First-principles data

When HfZrO$_{4}$ in I$\bar{4}$m2, No. 119 (superlattice, 1/1 stacking) is calculated with GGA-PBE, the relative permittivity ε$_{r}$ (electronic contribution, averaged over directions) is 4.258.
When SiGeN$_{2}$O in Cm, No. 8 (superlattice, 1/1 stacking) is calculated with DFT-LDA (remark: doubtful), the m$_{h}$* (harmonic average over directions) is 2.990 m₀.
We ran r²SCAN+D3(BJ) on Al$_{3}$Ga$_{3}$P$_{2}$As$_{2}$Sb$_{2}$ in Pc, No. 7 (superlattice, 2/2 stacking) (remark: doubtful: it includes the strain energy of another functional's geometry) and found that its enthalpy of formation is -0.4 eV per atom.
When rock-salt CaSe is calculated with SCAN, the volume per atom is 26 Å³/atom.